Task: estimate the ωB97M-V//r2SCAN+rVV10 result for the reaction (O)2Zr(NEtMe)2* + H2O → (O)2Zr(NEtMe)(OH)* + HNEtMe (co-reactant's ligand exchange; following O-H* + Zr(NEtMe)4 → O-Zr(NEtMe)3* + HNEtMe and then O-H* + O-Zr(NEtMe)3* → (O)2Zr(NEtMe)2* + HNEtMe; the grafted Zr is bonded to four O of the surface) on hydroxylated ZrO<sub>2</sub> (monoclinic) (-111), 4.5 bridging OH/nm^2 (1.33 nm² slab cell) (remark: r2SCAN+rVV10 missed its lab check on barriers; the path ends above the lowest product, and the step's own rise may be far lower; the reference surface relaxed to a lower form).
Answer: overall energy barrier including desorption (largest rise from any state to a later one) 2.29 eV

Q: What does HSE06 on r2SCAN geometries give for an O atom (bonded to 2 In and 2 Ga; 2.76 Å from the defect) at an O vacancy holding one H (charge +1; as H on metal; the missing O was bonded to 2 In, 1 Ga and 1 Zn; nearest metals Ga at 1.9 Å, Zn at 2.1 Å, In at 2.3 Å, In at 2.7 Å and In at 3.2 Å) in amorphous In-Ga-Zn oxide (In:Ga:Zn = 3:2:1) (remark: such values missed their lab check; a learned potential made the glass)?
A: The ¹⁷O quadrupolar coupling constant C_Q is -2.39 MHz.